Within DFT-PBE, GeMg2N4Sn in Pc (-0.75% (100) biaxial strain) is found to have a cell length a of 5.408 Å, a b of 6.767 Å, a cell length c of 5.700 Å, a crystallographic density Dx of 4.712 g/cc, an average distance from each atom to its closest neighbor of 1.978 Å and a shortest Sn–neighbor distance in the first coordination shell of 2.054 Å. Within DFT-PBEsol, Al2NP in R3m (uniaxial strain ∥ [1-100]: -3%) is found to have a cell length a of 3.380 Å, a cell length c of 17.51 Å, a crystallographic density Dx of 2.789 g/cc, an average distance from each atom to its closest neighbor of 2.014 Å, a shortest P–neighbor distance in the first coordination shell of 2.245 Å and a longest P–neighbour distance in the first coordination sphere of 2.342 Å. Within DFT-PBEsol, CoCu2Ni3Sn2 in Pm (+0.8% (010) biaxial strain) is found to have a cell length a of 4.644 Å, a b of 4.193 Å, a cell length c of 5.290 Å, a crystallographic density Dx of 9.665 g/cc, an average distance from each atom to its closest neighbor of 2.557 Å and a shortest Sn–neighbor distance in the first coordination shell of 2.615 Å. Within DFT-PBEsol, In2N4ScY in P2/m (uniaxial strain ∥ [100]: +0.5%) is found to have a cell length a of 5.618 Å, a b of 3.323 Å, a cell length c of 5.762 Å, a crystallographic density Dx of 6.905 g/cc, an average distance from each atom to its closest neighbor of 2.303 Å and a shortest Y–neighbor distance in the first coordination shell of 2.337 Å. GeO8SiSn2 in C2/m was studied in DFT (r2SCAN), where its cell length a equals 9.052 Å, its b equals 6.003 Å, its cell length c equals 4.546 Å, its crystallographic density Dx equals 6.269 g/cc, its average distance from each atom to its closest neighbor equals 1.858 Å and its lattice angle β of the conventional cell equals 91.17 °. Within DFT-PBEsol, GeSi4 in R3m (uniaxial strain ∥ [11-20]: -1.5%) is found to have a cell length a of 3.869 Å, a cell length c of 47.48 Å, a crystallographic density Dx of 3.023 g/cc, an average distance from each atom to its closest neighbor of 2.353 Å, a shortest Si–neighbor distance in the first coordination shell of 2.346 Å and a longest Si–neighbour distance in the first coordination sphere of 2.399 Å. Within DFT-PBE, CoLa2O6Ti in Fm-3m (remark: not the ground state) is found to have a cell length a of 7.867 Å, a crystallographic density Dx of 6.557 g/cc and an average distance from each atom to its closest neighbor of 2.111 Å. hexagonal CdTe (-0.5% (0001) biaxial strain) was studied in DFT-PBEsol, where its cell length a equals 4.562 Å, its cell length c equals 7.549 Å, its crystallographic density Dx equals 5.857 g/cc, its average distance from each atom to its closest neighbor equals 2.804 Å, its shortest Te–neighbor distance in the first coordination shell equals 2.804 Å and its longest Te–neighbour distance in the first coordination sphere equals 2.813 Å. Experiment gives unstrained CdTe (wurtzite, P63mc) a = 4.57, c = 7.47 Å (298 K) and a density of 5.9 g/cm³ (300 K).